{"formula": "Be3Zn3Se4Te2", "sg": "#156", "xc": "PET-OMAD-S (machine-learned potential)", "bulk modulus B0 [GPa]": 62}
{"formula": "Ti4CrN4", "sg": "#87", "xc": "PET-OMat-S (machine-learned potential)", "bulk modulus B0 [GPa]": 181}
{"formula": "MgY3Ga2", "sg": "#123", "xc": "PET-MAD-S 1.6 (machine-learned potential)", "bulk modulus B0 [GPa]": 55}
{"formula": "Ti3Cu4SiGe", "sg": "#189", "xc": "PET-OMAD-S (machine-learned potential)", "bulk modulus B0 [GPa]": 144}
{"formula": "NbRh2Co", "sg": "P4/mmm", "xc": "HSE06", "bulk modulus B0 [GPa]": 277}
{"formula": "TbMnSb2", "sg": "P4/nmm", "xc": "PET-OMat-S (machine-learned potential)", "bulk modulus B0 [GPa]": 50}
{"formula": "Mg2Cd3S5", "sg": "I-4m2", "case": "on the lattice of Mg2Cd3Se5", "xc": "CHGNet 0.3.0 (machine-learned potential)", "bulk modulus B0 [GPa]": 31}
{"formula": "Y2CF2", "sg": "#164", "xc": "PBEsol", "bulk modulus B0 [GPa]": 120}
{"formula": "CsGeBiCl6", "sg": "#149", "xc": "HSE06", "bulk modulus B0 [GPa]": 12}
{"formula": "Si4Ge7C5", "sg": "#6", "xc": "PET-OMat-S (machine-learned potential)", "bulk modulus B0 [GPa]": 66}
{"formula": "Co3Zn", "sg": "Imm2", "xc": "MACE-MPA-0 (machine-learned potential)", "bulk modulus B0 [GPa]": 173}
{"formula": "Sc3AsS3", "sg": "P21/m", "xc": "PET-MAD-S 1.6 (machine-learned potential)", "bulk modulus B0 [GPa]": 79}
{"formula": "Sc6Al2O", "sg": "Fm-3m", "xc": "PET-OMat-S (machine-learned potential)", "bulk modulus B0 [GPa]": 77}
{"formula": "La2ScAlO6", "sg": "C2/m", "xc": "PBEsol", "bulk modulus B0 [GPa]": 179}
{"formula": "CoPt5", "sg": "#12", "xc": "PET-OMat-S (machine-learned potential)", "bulk modulus B0 [GPa]": 222}
{"formula": "NbB12", "sg": "#225", "xc": "r2SCAN", "bulk modulus B0 [GPa]": 243}